First-principles data

| compound | space group | method | cell volume per atom [Å3/atom] |
|---|---|---|---|
| CuZrGe | P4/nmm | r2SCAN meta-GGA | 16.3 |